Simulation summary

Task: estimate the r2SCAN with HSE06 band edges result for interstitial As in anatase TiO2 (space group I41/amd) (with the pure elements as reservoirs) (remark: a lower state may be missing; an unsure finite-size correction; not checked against measurements).
Answer: formation energy with Fermi level in mid gap -2.42 eV and most stable charge with Fermi level in mid gap 5 e